| Crystal | Symmetry | Functional | Calculated minimum direct band gap [eV] | Bandgap calculated with spin–orbit coupling (SOC) [eV] |
|---|---|---|---|---|
| CoScTe | F-43m | HSE | 1.71 | 1.25 |